Simulation summary

At the DFT (PBE) level, Si6SmV6 (space group Cmcm) shows an a of 8.316 Å, a b lattice parameter of 17.91 Å and a cell parameter along the c axis of 5.176 Å.

According to DFT (PBEsol), Ni2Cu3 (space group C2/m) has an a of 8.261 Å, a b lattice parameter of 2.485 Å, a cell parameter along the c axis of 6.094 Å, a ρ of 9.395 g/cm3, a mean NN distance of 2.455 Å and a β angle of the conventional unit cell of 119.5 degrees.

At the DFT-LDA level, BiGeS4Sb (space group I-4m2) shows an a of 5.437 Å, a cell parameter along the c axis of 10.66 Å, a ρ of 5.605 g/cm3 and a mean NN distance of 2.679 Å.

At the rev-vdW-DF2 level, Bi2CoNiO6 (space group P4mm) (+2% uniaxial strain along [001]) shows an a of 3.696 Å, a cell parameter along the c axis of 8.595 Å, a ρ of 8.931 g/cm3, a mean NN distance of 1.983 Å, a shortest Co nearest-neighbour distance of 1.832 Å and a longest center-to-vertex distance in the Co coordination polyhedron of 1.877 Å.

According to DFT (PBEsol), AsO6PbSb (space group P312) (-2.4% biaxial strain in the (0001) plane) has an a of 5.027 Å, a cell parameter along the c axis of 5.546 Å, a ρ of 6.838 g/cm3, a mean NN distance of 1.948 Å, a shortest Sb nearest-neighbour distance of 1.985 Å and a longest center-to-vertex distance in the Sb coordination polyhedron of 1.985 Å.

At the DFT (PBE) level, TbCr4P2 (space group Pnnm) shows an a of 6.532 Å, a b lattice parameter of 7.450 Å and a cell parameter along the c axis of 3.919 Å.

At the DFT (r2SCAN) level, Ge2PbSi (space group P3m1) shows an a of 4.180 Å, a cell parameter along the c axis of 13.87 Å, a ρ of 6.024 g/cm3, a mean NN distance of 2.500 Å, a shortest Si nearest-neighbour distance of 2.387 Å and a longest center-to-vertex distance in the Si coordination polyhedron of 2.698 Å.

In the lab, unstrained SrSnO3 (perovskite, Pnma) shows a density of 6.434 g/cm³ (from unit-cell volume). At the DFT (PBE) level, cubic strontium stannate (+2% uniaxial strain along [111]) shows an a of 4.126 Å, a ρ of 6.016 g/cm3, a mean NN distance of 2.229 Å, a shortest Sr nearest-neighbour distance of 2.893 Å, a longest center-to-vertex distance in the Sr coordination polyhedron of 2.942 Å and an average transverse strain of -0.512 %.

At the DFT (PBEsol) level, AuIn4 (space group C2/m) (-1.6% uniaxial strain along [010]) shows an a of 6.225 Å, a b lattice parameter of 3.511 Å, a cell parameter along the c axis of 11.17 Å, a ρ of 9.094 g/cm3, a mean NN distance of 2.932 Å and a shortest Au nearest-neighbour distance of 2.801 Å.

According to DFT (r2SCAN), ordered Zn3Mo0.5W0.5N4 (space group Pm) has an a of 5.311 Å, a b lattice parameter of 6.515 Å, a cell parameter along the c axis of 5.639 Å, a ρ of 6.674 g/cm3, a mean NN distance of 1.928 Å and a β angle of the conventional unit cell of 90.02 degrees.

According to PBE+D3(BJ), Br2CuLi (space group P-4m2) (-0.75% biaxial strain in the (001) plane) has an a of 4.096 Å, a cell parameter along the c axis of 5.208 Å, a ρ of 4.376 g/cm3, a mean NN distance of 2.480 Å, a shortest Li nearest-neighbour distance of 2.480 Å and a longest center-to-vertex distance in the Li coordination polyhedron of 2.480 Å.

According to DFT (PBE), Dy2Ni21B6 (space group Fm-3m) has an a of 10.65 Å.

At the DFT (PBE) level, Ge6SeSnTe6 (space group Cm) (+1.5% uniaxial strain along [100]) shows an a of 7.803 Å, a b lattice parameter of 4.229 Å, a ρ of 5.818 g/cm3, a mean NN distance of 2.815 Å, a shortest Te nearest-neighbour distance of 2.828 Å and a longest center-to-vertex distance in the Te coordination polyhedron of 3.350 Å.

According to DFT (PBE), ordered Hf0.5Ti0.5Mo0.5W0.5O4 (space group Pmmm) (+1% biaxial strain in the (100) plane) has an a of 2.983 Å, a b lattice parameter of 6.817 Å, a cell parameter along the c axis of 6.985 Å, a ρ of 7.414 g/cm3, a mean NN distance of 2.023 Å and a shortest Mo nearest-neighbour distance of 2.059 Å.

According to DFT (PBEsol), CdCu2O4Sn (space group P-3m1) (-1% uniaxial strain along [1-100]) has an a of 3.388 Å, a cell parameter along the c axis of 11.52 Å, a ρ of 6.083 g/cm3, a mean NN distance of 1.898 Å, a shortest Sn nearest-neighbour distance of 2.205 Å and a longest center-to-vertex distance in the Sn coordination polyhedron of 2.215 Å.

According to DFT-LDA, ordered Ge0.5Si0.5SSe (space group C2) (C2 order with 67% unlike pairs) has an a of 7.760 Å, a b lattice parameter of 9.146 Å, a cell parameter along the c axis of 5.420 Å, a ρ of 3.873 g/cm3 and a mean NN distance of 2.195 Å.

As measured, CoFe (wairauite, Pm-3m) at ambient pressure has a density of 8.2 g/cm³. As measured, CoFe (CsCl type (B2), Pm-3m) at ambient pressure has a = 2.855 Å. According to DFT (PBEsol), B2 CoFe (at 1.5 GPa) has an a of 2.805 Å, a ρ of 8.638 g/cm3, a mean NN distance of 2.429 Å, a shortest Co nearest-neighbour distance of 2.429 Å, a longest center-to-vertex distance in the Co coordination polyhedron of 2.429 Å and a (V − V0)/V0 of -0.667 %.

According to DFT (PBE), Ge4NiPdPt2 (space group Pm) (at 4.5 GPa) has an a of 5.642 Å, a b lattice parameter of 3.620 Å, a cell parameter along the c axis of 6.088 Å, a ρ of 11.30 g/cm3, a mean NN distance of 2.450 Å and a shortest Ge nearest-neighbour distance of 2.421 Å.

According to DFT (PBE), barium iron niobate (space group P4/mmm) (-3% biaxial strain in the (001) plane) has an a of 3.919 Å, a cell parameter along the c axis of 8.788 Å, a ρ of 6.391 g/cm3, a mean NN distance of 2.134 Å, a shortest Nb nearest-neighbour distance of 1.959 Å and a longest center-to-vertex distance in the Nb coordination polyhedron of 1.997 Å.

At the DFT (PBEsol) level, AlAsBN (space group R3m) (-0.75% biaxial strain in the (10-10) plane) shows an a of 3.250 Å, a cell parameter along the c axis of 16.14 Å, a ρ of 4.300 g/cm3, a mean NN distance of 1.784 Å, a shortest B nearest-neighbour distance of 1.577 Å and a longest center-to-vertex distance in the B coordination polyhedron of 1.577 Å.

At the PBE+D3(BJ) level, ClINi (space group R3m) shows an a of 3.706 Å, a cell parameter along the c axis of 18.02 Å, a ρ of 5.138 g/cm3, a mean NN distance of 2.535 Å, a shortest I nearest-neighbour distance of 2.654 Å and a longest center-to-vertex distance in the I coordination polyhedron of 2.654 Å.

Experiment gives unstrained Ga2O3 (α (corundum type), R-3c) a = 4.979, c = 13.429 Å (297 K, X-ray diffraction). Experiment gives unstrained Ga2O3 (α, R-3c) a density of 6480 kg/m³. According to DFT (r2SCAN), corundum-type gallium(III) oxide (-2% uniaxial strain along [0001]) has an a of 5.022 Å, a cell parameter along the c axis of 13.20 Å, a ρ of 6.476 g/cm3, a mean NN distance of 1.928 Å, a shortest O nearest-neighbour distance of 1.928 Å and a longest center-to-vertex distance in the O coordination polyhedron of 2.069 Å.

When KCl (Fm-3m) is measured, a = 6.29 Å (face-centered cubic, powder) and the density is 1.984 g/cm³ (single crystal, 293 K). At the DFT (PBEsol) level, rock-salt potassium chloride shows an a of 6.262 Å, a ρ of 2.017 g/cm3 and a mean NN distance of 3.131 Å.

According to PBE+D3(BJ), AlBN2 (space group Amm2) has an a of 6.195 Å, a b lattice parameter of 2.773 Å, a cell parameter along the c axis of 14.98 Å, a ρ of 2.547 g/cm3, a mean NN distance of 1.559 Å and a shortest B nearest-neighbour distance of 1.382 Å.

According to DFT (PBE), CdB4Ge (space group Pmmm) has an a of 3.103 Å, a cell parameter along the c axis of 5.400 Å, a ρ of 5.785 g/cm3 and a mean NN distance of 2.071 Å.

At the DFT (PBEsol) level, HfO8Ti2V (space group Pmmm) (-1% uniaxial strain along [001]) shows an a of 3.023 Å, a b lattice parameter of 6.522 Å, a cell parameter along the c axis of 6.479 Å, a ρ of 5.890 g/cm3, a mean NN distance of 1.949 Å and a shortest O nearest-neighbour distance of 1.919 Å.

At the DFT (r2SCAN) level, GeSi2O6 (space group C222) (-0.5% uniaxial strain along [100]) shows an a of 5.092 Å, a b lattice parameter of 9.023 Å, a cell parameter along the c axis of 5.665 Å, a ρ of 2.868 g/cm3, a mean NN distance of 1.621 Å and a shortest Si nearest-neighbour distance of 1.605 Å.

At the DFT (r2SCAN) level, Ti2ZrMoC4 (space group C2/m) (-1.5% biaxial strain in the (001) plane) shows an a of 10.22 Å, a b lattice parameter of 3.088 Å, a cell parameter along the c axis of 5.477 Å, a ρ of 6.459 g/cm3, a mean NN distance of 2.166 Å and a shortest Ti nearest-neighbour distance of 2.148 Å.

At the DFT (PBE) level, MgO3Zn2 (space group P3m1) (at 2 GPa) shows an a of 3.254 Å, a cell parameter along the c axis of 7.928 Å, a ρ of 4.639 g/cm3 and a mean NN distance of 1.985 Å.

According to rev-vdW-DF2, NbS3SeW (space group P3m1) (+3% biaxial strain in the (0001) plane) has an a of 3.378 Å, a cell parameter along the c axis of 12.24 Å, a ρ of 6.201 g/cm3, a mean NN distance of 2.490 Å, a shortest Se nearest-neighbour distance of 2.572 Å and a longest center-to-vertex distance in the Se coordination polyhedron of 2.572 Å.

According to DFT (PBE), PdPtSi (space group P-62m) (-1.5% biaxial strain in the (0001) plane) has an a of 6.364 Å, a cell parameter along the c axis of 3.745 Å, a ρ of 12.50 g/cm3, a mean NN distance of 2.434 Å, a shortest Pd nearest-neighbour distance of 2.518 Å and a longest center-to-vertex distance in the Pd coordination polyhedron of 2.906 Å.

According to DFT (PBEsol), CrF6Li2 (space group P42/mnm) (+1% uniaxial strain along [001]) has an a of 4.562 Å, a cell parameter along the c axis of 8.914 Å, a ρ of 3.220 g/cm3, a mean NN distance of 1.863 Å, a shortest Cr nearest-neighbour distance of 1.816 Å and a longest center-to-vertex distance in the Cr coordination polyhedron of 1.839 Å.